DFT results

[PBEsol] 1T-iridium ditelluride: crystal density = 10.39 g/cm^3, energy above the lowest-energy combination of other phases = 37 meV atom⁻¹, density of states at the Fermi level = 0.58 per eV per atom; vs lab value: density = 10.3 g/cm³ (X-ray density)
[r2SCANh] Ba31CaTi7SiN32 (P1): crystal density = 5.65 g/cm^3, energy above the lowest-energy combination of other phases = 62 meV atom⁻¹
[r2SCAN+rVV10] Bi12GeO20 (I23): crystal density = 9.31 g/cm^3, energy of cohesion = 4.20 eV/atom; vs lab value: density = 9.22 g/cm³
[r2SCAN] Li13N7Zn4 (R3m): crystal density = 3.09 g/cm^3, energy above the lowest-energy combination of other phases = 9 meV atom⁻¹, energy of cohesion = 2.96 eV/atom